{"formula": "Ga6Al2Se5S3", "sg": "P3m1", "xc": "r2SCAN+D3(BJ)", "hole effective mass (harmonic mean over directions) [mₑ]": 0.580}
{"formula": "LiHg2GaTe4", "sg": "I-4", "xc": "DFT (PBEsol)", "hole effective mass (harmonic mean over directions) [mₑ]": 0.169}